A sheet of ZnPSeS₂ (C2/m) (1L nanosheet) was studied in r²SCAN+D4, where its formation energy per atom equals -0.48 eV/atom.
The (100) surface of Ag2CuSnSe4 (I-4) (11.7 Å film) was studied in HSEsol, where its EA equals 5.35 eV.
Within HSE06, TlTaF6 (Fm-3m) is found to have a computed largest energy gap near the Fermi level of 6.248 eV and a computed gap between the highest occupied and lowest unoccupied levels of 6.248 eV.
In₂MgSiN₄ (I4̄2m) was studied in HSE06, where its computed bandgap equals 2.47 eV.
Within PBEsol+DMFT, a (100)-oriented surface of CoSc₅ (C2/m) (5.1 Å thick) is found to have a long-time d-shell moment in the paramagnet (maximum over sites) of 0.212 μB, a largest instantaneous d-shell moment m_inst of 1.446 μB and a quasi-particle mass in units of the bare band mass of 1.053.
Within LDA, Cu replacing Ag in rhombohedral silver fulminate (AgNCO) (sublattice concentration 1/6) (remark: doubtful: it includes the strain energy of another functional's geometry) is found to have a substitutional energy of -0.40 eV.
Within r2SCAN, Br replacing Se in Mg₄SeTe₃ (R3m) (sublattice concentration 1/4) is found to have a cell length a of 4.515 Å, a lattice constant c of 43.81 Å, an average of the 4 shortest interatomic distances from the doping site of 2.860 Å and a ΔV_atom/V_atom of 1.570 %.
Within HISS, a (101̄0)-oriented surface of Cu₃Ti (P6₃/mmc) (9.2 Å thick) is found to have a density of states within about 0.2 eV of the Fermi energy of 0.414 states/eV per atom.
Al₄Mo₃Nb (I4mm) was studied in TM, where its formation energy per atom equals -0.20 eV/atom.
Within GAM, a (110)-oriented surface of SnInCu (F4̄3m) (17.8 Å thick) is found to have an electron work function of 4.10 eV.
A (010) film of RuTa (thickness ~10 Å, Co replacing the outermost Ru atoms) was studied in HSE06, where its net magnetization equals 0.38 Bohr magnetons per atom.
AlGaBaSeS₃ (Aem2) was studied in r2SCAN, where its atomic volume equals 26.8 Å³/atom.